Simulation summary

The reaction [C6H5N]H* + ZrCp(NMe2)3 → [C6H5N]Zr(C5H5)(NMe2)2* + HNMe2 (ZrCp(NMe2)3 = (cyclopentadienyl)tris(dimethylamido)zirconium) at a full inhibitor layer of aniline (bound by aniline + OH* → C6H6N* + H2O; 4.2 per nm²) on amorphous HfO2 with 6.7 OH/nm² (surface cell area 1.19 nm²) was studied in rev-vdW-DF2//r2SCAN+rVV10 (remark: not checked against measurements; from a constrained structure, not a true saddle; one patch of a glass that a learned potential made), where its ETS − E(separated reactants) equals 2.98 eV and its activation barrier from the adsorbed state equals 3.64 eV.
The reaction Hf(NMe2)4 → C8H23HfN4* + H* (by C-H scission; Hf(NMe2)4 = tetrakis(dimethylamido)hafnium) at a full inhibitor layer of imidazole (bound by imidazole → C3H3N2* + ½ H2; 6.1 per nm²) on bare W(110) (1.48 nm² cell) was studied in rev-vdW-DF2//r2SCAN+rVV10 (remark: not checked against measurements; from a constrained structure, not a true saddle; the inhibitors move aside, over an unknown barrier), where its ETS − E(separated reactants) equals 2.72 eV, its activation barrier from the adsorbed state equals 3.31 eV and its TS energy on the inhibited surface relative to that on the uninhibited surface, each at its best site equals 5.76 eV.
Within ωB97M-V//r2SCAN+rVV10, the reaction O-H* + HfCl4 → O-HfCl3* + HCl at a full inhibitor layer of (tert-butyl)(dimethylamino)dimethylsilane (bound by SiMe2(tBu)(NMe2) + H* → SiC6H15* + C2H7N; 2.1 per nm²), less one molecule per cell, on amorphous SiO2 with 4.1 OH/nm² (surface cell area 1.45 nm²) (remark: not checked against measurements; one patch of a glass that a learned potential made; the slab has a lower form) is found to have an ETS − E(separated reactants) of -0.69 eV, an activation barrier from the adsorbed state of 0.63 eV, a TS energy on the inhibited surface relative to that on the uninhibited surface, each at its best site of 0.03 eV, a reaction energy with the products still adsorbed, referenced to the separated reactants of -0.92 eV and a ΔE, separated reactants → separated products of -0.61 eV.
Within optB88-vdW//r2SCAN+rVV10, the reaction Si(NCO)4 → Si(NCO)3* + NCO* at a full inhibitor layer of butanethiol (bound by BuSH → C4H9S* + ½ H2; 6.1 per nm²), less one molecule per cell, on pristine Cu(111) (surface cell area 1.48 nm²) (remark: not checked against measurements; a higher saddle may lie on the way; from a constrained structure, not a true saddle) is found to have an ETS − E(separated reactants) of 2.11 eV, an activation barrier from the adsorbed state of 3.06 eV and a TS energy on the inhibited surface relative to that on the uninhibited surface, each at its best site of 1.64 eV.